Computed values

| Formula | Space group | Case | Theory | Remark | Sn 3d binding energy minus that of tin substituting for germanium in charge state 0 [eV] |
|---|---|---|---|---|---|
| diamond-cubic Ge | Fd-3m | Sn on Ge's site next to interstitial F, at the measured lattice, charge +1, atom: Sn with 1 F at 2.08 Å and 3 Ge at 2.55 to 2.57 Å, part of the defect | PBEsol ΔSCF on r2SCAN geometries | such values missed their lab check, which had only other elements; one k-point can split like atoms by about 0.3 eV; less sure, as charge may have moved towards the hole | 0.67 |